{"formula": "electron-impact fragmentation of VOF gas into the cation VF⁺ and the atomic anion O⁻", "xc": "ωB97M-V//ωB97X-D3(BJ)", "remark": "not checked against measurements; unsure, as CCSD(T) disagrees", "thermochemical threshold energy at 0 K [eV]": 12.13}
{"formula": "the gas-phase dissociative ionization e⁻ + MgMeCl → MgMe + Cl⁺ + 2 e⁻", "xc": "CCSD(T)//ωB97X-D3(BJ)", "remark": "not checked against measurements", "thermochemical threshold energy at 0 K [eV]": 17.82}
{"formula": "gas-phase ion-pair formation e⁻ + AsMe2Ph → AsMe2⁺ + Ph⁻ + e⁻", "xc": "r2SCAN-D4//ωB97X-D3(BJ)", "remark": "not checked against measurements", "thermochemical threshold energy at 0 K [eV]": 10.05}
{"formula": "gas-phase ion-pair formation e⁻ + AsCl2(NHtBu) → AsCl(NHtBu)⁺ + Cl⁻ + e⁻", "xc": "ωB97M-V//ωB97X-D3(BJ)", "remark": "not checked against measurements", "thermochemical threshold energy at 0 K [eV]": 6.50}
{"formula": "the gas-phase dissociative ionization e⁻ + ZnEt(OSiMe3) → ZnEt + OSiMe3⁺ (rearranged) + 2 e⁻", "xc": "ωB97M-V//ωB97X-D3(BJ)", "remark": "not checked against measurements", "thermochemical threshold energy at 0 K [eV]": 10.49}
{"formula": "the gas-phase dissociative ionization e⁻ + Co(CO)2 → Co(CO)⁺ + CO + 2 e⁻", "xc": "PBE0-D3(BJ)//ωB97X-D3(BJ)", "remark": "not checked against measurements", "thermochemical threshold energy at 0 K [eV]": 8.61}
{"formula": "gas-phase ion-pair formation e⁻ + AlMe2(NHMe) → AlMe2⁻ + NHMe⁺ (rearranged) + e⁻", "xc": "ωB97M-V//ωB97X-D3(BJ)", "remark": "not checked against measurements", "thermochemical threshold energy at 0 K [eV]": 9.44}
{"formula": "IrH(CO)3⁻ formation from gaseous IrH(CO)4 by electron-induced dipolar dissociation with loss of CO⁺", "xc": "r2SCAN-D4//ωB97X-D3(BJ)", "remark": "not checked against measurements", "thermochemical threshold energy at 0 K [eV]": 13.62}